Simulation summary

compound  space group  case  functional  remark  result
(210) cubic lanthanum aluminium oxide surface  No. 221  -  DFT-r2SCAN  -  surface energy 1.71 J m⁻²
CaV4O10  P-1  -  r2SCAN+U  the magnetic order is undecided  largest atomic magnetic moment 0.66 μB; saturation magnetization 0.13 T; energy advantage of parallel spin alignment over the best alternative arrangement 0.0 meV per magnetic atom
copper scandium selenide CuScSe2  No. 156  -  DFT-r2SCAN  -  net magnetization 0.00 Bohr magnetons per atom
MnP-type palladium monosilicide  No. 62  -  DFT-r2SCAN  -  elongation ratio of the Wulff shape 1.13; flatness of the equilibrium crystal shape 1.11; area fraction of the dominant facet family in the Wulff shape 20 %; weighted surface energy of the Wulff shape 1.31 J m⁻²; E_f of a 5 nm nanoparticle -0.358 eV per atom; degree of sphericity of the equilibrium crystal habit 0.95
scandium iron germanide ScFeGe  No. 189  (11-21) surface plane  DFT-r2SCAN  -  r²SCAN adsorption energy E_ads of molecularly adsorbed CH4 -0.28 eV
Y5Co2B6  R-3m  -  r2SCAN+rVV10  -  mean atomic volume 15.0 Å³/atom
barium silver phosphide BaAgP  No. 194  elements: metals  DFT-r2SCAN  another defect is cheaper  ΔE for the lowest-energy site swap of two unlike atoms 4.08 eV
B-ditantalum pentoxide  No. 15  F replacing O  the study of a defect in DD-RSH-CAM (with r2SCAN's lattice and size correction)  -  donor level below the CBM (DD-RSH-CAM) 0.70 eV; min(ET − EV, EC − ET) for the deepest defect level in DD-RSH-CAM 0.70 eV
Nb9O21(AsO4)  C2  -  r2SCAN+rVV10  -  mean atomic volume 13.4 Å³/atom
yttrium niobium nitride YNbN2  No. 62  (011) surface plane  DFT-r2SCAN  -  surface energy 1.93 J m⁻²
Ba3Bi2O8  R-3m  -  DFT-r2SCAN  -  heat of formation -1.92 eV per atom
tantalum tungsten nitride TaW4N6  No. 193  -  DFT-HSE06  -  computed bandgap energy 0.00 eV
Nd-Mg-Hg compound NdMgHg  No. 189  (11-20) surface plane  DFT-r2SCAN  -  surface energy 0.99 J m⁻²
hafnium germanide Hf5Ge3  No. 193  -  DFT-PBEsol  -  bulk modulus B0 143 GPa
mercury cadmium zinc sulfide Hg2CdZnS4  No. 121  neutral Cd-site vacancy, under cadmium-rich conditions  r2SCAN+rVV10  -  formation energy 3.61 eV
hafnium molybdenum silicide Hf2Mo3Si4  No. 62  -  DFT-r2SCAN  -  bulk modulus B0 205 GPa